When the reaction HfCl4 → HfCl3* + Cl* at a full inhibitor layer of pinacolborane (bound by HBpin → BC6H12O2* + ½ H2; 2.7 per nm²), less one molecule per cell, on bare W(110) (1.48 nm² cell) is calculated with r2SCAN+rVV10 (remark: the inhibitors move aside, over an unknown barrier), the QTAIM charge of the reacting W atom at the transition state is 0.04 e, the QTAIM charge of the reacting Hf atom at the transition state is 1.88 e and the QTAIM charge of the reacting Cl atom at the transition state is -0.70 e.